DFT results

At the PBEsol ΔSCF on r²SCAN+rVV10 geometries level, a C atom (in a molecule with no bond to the surface; bonded to O and 2 C; one of 2 alike) of intact adsorbed acetylacetone (enol) on amorphous SiO2 with 4.1 OH per nm² (coverage 0.69 per nm²) (remark: not checked against measurements; one small patch, and a learned potential made the glass; the surface is metastable, as it has a lower form) shows a C 1s photoelectron peak shift on the binding-energy scale, measured from C bonded to O and 2 C in Hacac vapour with heavy neighbours 1.25, 1.43 and 1.50 Å away of 0.01 eV.